[r2SCAN+U] rhombohedral Cl8 Fe3 Na2 (R-3): formation energy from the elements = -1.48 eV/atom
[r2SCAN+rVV10] monoclinic Cl4 Cs1 In1 K2 (P2/m): formation energy from the elements = -1.93 eV/atom
[r2SCAN meta-GGA] trigonal Cu2 F9 K3 Li1 (P-3m1): formation energy from the elements = -2.54 eV/atom
[r2SCAN meta-GGA] rhombohedral Fe6 Ga1 Ir1 (R-3m): formation energy from the elements = -0.12 eV/atom
[r2SCAN meta-GGA] tetragonal B2 C1 Ir2 Np1 (I4/mmm): formation energy from the elements = -0.60 eV/atom
[r2SCAN meta-GGA] orthorhombic Ca2 Y1 (Cmcm): formation energy from the elements = 0.07 eV/atom
[r2SCAN meta-GGA] monoclinic Al1 Na3 Sc2 Se6 (C2/m): formation energy from the elements = -1.60 eV/atom
[r2SCAN meta-GGA] Gd3MnAlS7 (P63): formation energy from the elements = -1.94 eV/atom
[r2SCAN meta-GGA] tetragonal Cu4 Ge3 In1 Sr2 (P-4m2): formation energy from the elements = -0.35 eV/atom
[r2SCAN meta-GGA] orthorhombic Ba3 In1 Mg1 (Cmcm): formation energy from the elements = -0.27 eV/atom
[r2SCAN+rVV10] monoclinic C4HN5 (P2_1/c): formation energy from the elements = 0.38 eV/atom
[r2SCAN meta-GGA] Sc4FeCo (P4/mmm): formation energy from the elements = -0.10 eV/atom
[r2SCAN meta-GGA] Sr2AcPaN4 (P2/m): formation energy from the elements = -1.39 eV/atom
[r2SCAN+rVV10] Rb2ScGaBr6 (R-3): formation energy from the elements = -1.70 eV/atom
[r2SCAN+rVV10] triclinic C9H10Br2O (P-1): formation energy from the elements = -0.13 eV/atom
[r2SCAN meta-GGA] tetragonal La2 Pd4 Sb3 Ti1 (P-4m2): formation energy from the elements = -0.93 eV/atom